Simulation summary

Crystal; Case; Theory; Remark; ICOHP(I-Cu), mean for added I bonded to 5 Cu [eV]; Mean I-Cu bond order (ICOBI) for added I bonded to 5 Cu
initially clean Cu(110) after adsorption of 5.6 I atoms per nm²; 0.72 nm² cell; r2SCAN+rVV10; from a provisional projection; -0.70; 0.12